r²SCAN run on delafossite CuGaO2 (space group R-3m), (11-20) surface, ending in CuGaO2 over CuGaO2 finished: outward relaxation of surface Cu atoms relative to the slab center = -0.09 Å, outward relaxation of surface Ga atoms relative to the slab center = -0.19 Å, outward relaxation of surface O atoms relative to the slab center = 0.03 Å
r²SCAN run on BaCaGaF7 (space group P2/c), (1 1 1) surface plane, terminated by 4 F, with 3 F beneath finished: filled surface-state level above Ev = 0.47 eV, onset of empty surface states below the bulk CB edge = 0.27 eV, mean in-plane tensile surface stress = 0.8 N/m
r2SCAN+rVV10 run on La4GeSe3 (space group I4/mmm), (100) surface, ending in La4GeSe3 over La4GeSe3 finished: mean in-plane tensile surface stress = 1.0 N/m
r²SCAN run on Ag3Sn (space group Fm-3m), (1 1 1) surface plane, terminated by a half layer of Ag, with Ag and Sn beneath finished: surface energy per unit area = 0.75 J m⁻²
r2SCAN with HSE06 band edges run on Sn7GeO16 (space group Immm) finished: p-type limit of EF − EV = 0.87 eV, n-type doping limit below the CBM = -2.27 eV
r2SCAN+rVV10 run on BiZr2Se6 (space group C2/m) finished: vertical distance between the top and bottom atoms of a layer = 3.27 Å, monolayer strain on release from the crystal = -0.8 %, interlayer d-spacing of the bulk = 6.12 Å, closest atomic contact between neighboring layers = 3.13 Å
r²SCAN run on cubic Heusler Ni2MnGa, (1 1 0) surface plane, Ni2MnGa-terminated, with Ni2MnGa beneath finished: mean in-plane tensile surface stress = 2.9 N/m
r²SCAN run on Nb2CrB2 (space group P4/mbm), (1 1 0) surface plane, terminated by a half layer of Nb, with 2 Cr beneath and, on the other side, terminated by a half layer of Nb, with B beneath finished: mean surface energy γ = 3.48 J m⁻², mean direction-averaged surface stress (tensile positive) = 1.8 N/m
r2SCAN with HSE06 band edges run on CaC2 (space group I4/mmm), substitutional P on the C site (PC), under the most favorable growth conditions for the defect finished: formation energy at the VBM for charge state +1 = 1.38 eV, formation energy at the VBM for charge state 0 = 3.92 eV
HSE06 run on LiSr4B3N6 (space group Im-3m), (100) surface, ending in half a plane of Sr over N, from the bulk band edges (remark: The ionisation energy lies outside the usual range, so it may be wrong) finished: electron affinity = -1.20 eV
r²SCAN run on GaAl3N4 (space group Cm), (0 0 1) surface plane, Al-terminated, with N and N beneath and, on the other side, Ga-terminated, with N beneath finished: mean surface energy γ = 3.22 J m⁻², mean direction-averaged surface stress (tensile positive) = -0.3 N/m
r2SCAN with HSE06 band edges run on löllingite (FeAs2), substitutional O on the As site (OAs) finished: emission FWHM at 300 K for hole capture in charge state 0 = 0.26 eV
HSE06 run on zinc-blende ZnS (space group F-43m), H–Na complex (H_i–Na_Zn) (remark: shallow levels aren't counted) finished: maximum stable charge = 0 e, minimum stable charge = -2 e
r2SCAN+rVV10 with HSE06 band edges run on In2Se2S (space group I41md), Se-on-In antisite (SeIn), under the most favorable growth conditions for the defect (remark: further charges may be stable) finished: formation energy at the VBM for charge state +1 = 0.71 eV, formation energy at the VBM for charge state 0 = 1.40 eV, formation energy at the VBM for charge state -1 = 2.51 eV, formation energy at the VBM for charge state -2 = 4.26 eV, formation energy at the VBM for charge state -3 = 6.01 eV
r²SCAN run on Mg2B (space group P-3m1), (0001) surface plane, Mg-terminated, with Mg and 2 B beneath finished: outward relaxation of surface Mg atoms relative to the slab center = 0.07 Å
r2SCAN+rVV10 run on Pb3SnTe4 (space group P4/mmm), (1 1 1) surface plane, PbTe-terminated, with PbTe and PbTe beneath, from the bulk band edges finished: electron affinity = 3.71 eV
r²SCAN run on PdF2-type MgF2, (1 1 1) surface plane, terminated by 3 F, with Mg4F2 beneath finished: filled surface-state level above Ev = 0.52 eV, onset of empty surface states below the bulk CB edge = 0.13 eV, mean in-plane tensile surface stress = 1.5 N/m
r2SCAN with HSE06 band edges run on PbFCl-type NdSF, substitutional Gd on the Nd site (GdNd) (remark: Its formation energy is below zero at every Fermi level, so either the crystal takes up this defect in bulk, or a competing phase that would limit it isn't listed, or that is only the error of Gd's chemical potential; 4f levels left out) finished: (+1/0) thermodynamic transition level above the valence band edge = 0.06 eV, donor ionization energy (+1/0) = 2.09 eV
r2SCAN+rVV10 run on CdC4N2H4Cl2 (space group C2/m), electron trapped by its own lattice distortion finished: self-trapping energy EST = 0.36 eV, trap level below the conduction band edge = 0.94 eV, lattice distortion energy = 0.58 eV, hopping barrier = 0.09 eV
r2SCAN with HSE06 band edges run on BaGeTeO6 (space group P312), Te self-interstitial (Te_i), under the most favorable growth conditions for the defect finished: formation energy for EF in the middle of the band gap = 3.63 eV
HSE06 on a learned potential's paths run on CaV2O6 (space group C2/m), Ca interstitial migration, ion charge: 2, path: the easiest finished: migration energy = 0.79 eV
HSE06 run on SnSiS3 (space group P21/c), (1 1 0) surface plane, terminated by S (out of 3 S), with S, S (out of SnS), Si, Si, S, Sn (out of SnS), 2 S (out of 3 S) and Sn beneath, from the bulk band edges finished: electron affinity = 4.02 eV
r²SCAN run on YCuOTe (space group P4/nmm), (102) surface, ending in CuO over Te finished: filled surface-state level above Ev = 0.51 eV, mean in-plane tensile surface stress = 1.0 N/m
r²SCAN run on baddeleyite (ZrO2), H–La complex (H_i–La_Zr) finished: E_bind for (La_Zr-H_i)^{•} from La_Zr^{×} + H_i^{•} (energy released on pairing) = 0.17 eV, E_bind for (La_Zr-H_i)^{×} from La_Zr′ + H_i^{•} (energy released on pairing) = 0.36 eV, E_bind for (La_Zr-H_i)′′ from La_Zr′ + H_i′ (energy released on pairing) = 0.18 eV
r²SCAN run on HfGeTe (space group P4/nmm), neutral Hf monovacancy (VHf), Hf-rich conditions finished: defect formation energy = 3.62 eV
r2SCAN with HSE06 band edges run on α-Mg2SiO4, Mg monovacancy (VMg), on the 4a site, fractional coordinates 0, 0, 0 (remark: further charges may be stable) finished: number of unpaired electrons in the 0 charge state = 2, number of unpaired electrons in the -1 charge state = 1, number of unpaired electrons in the -2 charge state = 0.00
r2SCAN with HSE06 band edges run on wolframite-type InVO4 (space group P2/c), In monovacancy (v_In), under the most favorable growth conditions for the defect finished: formation energy at the VBM for charge state -3 = 8.55 eV
r²SCAN run on bixbyite Sc2O3, Sb interstitial migration, +1 charge state finished: Em (3D) = 2.54 eV
r2SCAN with HSE06 band edges run on Cu2SiS3 (space group Cmc21), substitutional Al on the Si site (AlSi), under the most favorable growth conditions for the defect finished: formation energy at the VBM for charge state 0 = 1.09 eV, formation energy at the VBM for charge state -1 = 1.21 eV
r2SCAN with HSE06 band edges run on Ti2Ir2BiAs (space group Pm), S on As's site, site 1b at 0.12 0.5 0.88, in the growth that favours it most (remark: further charges may be stable) finished: formation energy for EF in the middle of the band gap = 2.18 eV
r²SCAN run on hexagonal TaSi2, (10-11) surface plane, Si-terminated, with TaSi beneath finished: workfunction = 4.57 eV; vs measured: TaSi2 (P6222): work function 4.71 eV (298 K)
r²SCAN run on Bi3AlO6 (space group Cmc21), (1 3 0) surface plane, O-terminated, with Bi beneath finished: mean in-plane tensile surface stress = 0.6 N/m